Computed values

Ca$_{2}$Ag$_{2}$AlSn$_{3}$ [Cm], under an applied pressure of 0.5 GPa by SevenNet-l3i5 (machine-learned potential) -> bulk modulus B 53 GPa
Cu$_{3}$ClI$_{2}$ [Imm2] by PET-MAD-S 1.6 (machine-learned potential) -> bulk modulus B 49 GPa
WRu$_{5}$Al$_{4}$ [P4/mmm] by PET-OMat-S (machine-learned potential) -> bulk modulus B 207 GPa
NbRuCo [P6$_{3}$/mmc] by SevenNet-l3i5 (machine-learned potential) -> bulk modulus B 226 GPa
VCo$_{2}$ [Immm] by PET-OMat-S (machine-learned potential) -> bulk modulus B 192 GPa
Sn$_{3}$TiSSe$_{7}$ [Cm] by r2SCAN+rVV10 -> bulk modulus B 31 GPa
RuAuCd$_{2}$In$_{2}$ [P4/mmm] by DFT-PBEsol -> bulk modulus B 86 GPa
Y4AuCd [P4/mmm] by MACE-MPA-0 (machine-learned potential) -> bulk modulus B 52 GPa
FePt$_{3}$ [R-3m] by DFT-r2SCAN -> bulk modulus B 240 GPa
Pb$_{7}$SnTe$_{8}$ [Fm-3m] by MACE-MPA-0 (machine-learned potential) -> bulk modulus B 38 GPa
ZnNiO2 [Pmmm] by DFT-PBEsol -> bulk modulus B 204 GPa
CaSnI$_{4}$ [C2/m] by r2SCAN+rVV10 -> bulk modulus B 14 GPa
HfZrSiP [P-6m2] by DFT-r2SCAN -> bulk modulus B 129 GPa
GaSeTe [P1] by DFT-r2SCAN -> bulk modulus B 26 GPa
Mn$_{3}$CoPd$_{2}$ [P4/mmm] by PET-OMat-S (machine-learned potential) -> bulk modulus B 129 GPa
Ca$_{3}$GeO$_{5}$ [P-43m] by DFT-PBEsol -> bulk modulus B 103 GPa
Ag$_{8}$Ga [I4/mmm], using the Ag$_{8}$Pb cell parameters by DFT-PBEsol -> bulk modulus B 75 GPa
Li2S [Pnma] by PBEsol+D3 -> bulk modulus B 48 GPa [measured: bulk modulus = 137 GPa (anti-PbCl2 type)]
MnRuPt$_{6}$ [Fm-3m] by SevenNet-l3i5 (machine-learned potential) -> bulk modulus B 246 GPa
Pb$_{2}$ZnSnTe$_{4}$ [P4/mmm] by PET-MAD-S 1.6 (machine-learned potential) -> bulk modulus B 40 GPa
TlRbLi$_{2}$Te$_{2}$ [P4mm] by DFT-PBEsol -> bulk modulus B 15 GPa
ZnHg$_{2}$S$_{2}$Se [Cmc2$_{1}$] by PET-OMat-S (machine-learned potential) -> bulk modulus B 51 GPa
CdMg$_{5}$Te$_{6}$ [P3m1] by DFT-r2SCAN -> bulk modulus B 38 GPa
Ru2RhAl4 [R-3m] by DFT-HSE06 -> bulk modulus B 177 GPa
NbIrSi [Pnma] by DFT-r2SCAN -> bulk modulus B 262 GPa
Ta$_{5}$Cr$_{4}$Co [P4/mmm] by PET-OMat-S (machine-learned potential) -> bulk modulus B 212 GPa
LiNi$_{2}$ [Fd-3m] by DFT-PBEsol -> bulk modulus B 119 GPa
Pb$_{8}$S$_{5}$Se$_{3}$ [C2/m], C2/m ordering, 46% unlike pairs by PET-OMat-S (machine-learned potential) -> bulk modulus B 49 GPa
ScMnPb [P4/nmm] by DFT-PBEsol -> bulk modulus B 85 GPa
Ru$_{3}$Co$_{2}$Al$_{5}$ [R-3m] by PET-OMat-S (machine-learned potential) -> bulk modulus B 186 GPa
Cd$_{2}$Zn$_{2}$Hg$_{2}$S$_{3}$Se$_{3}$ [P1], P1 ordering, 75% unlike pairs by MACE-MPA-0 (machine-learned potential) -> bulk modulus B 48 GPa
Chevrel-phase Mo$_{3}$Te$_{4}$ by DFT-r2SCAN -> bulk modulus B 36 GPa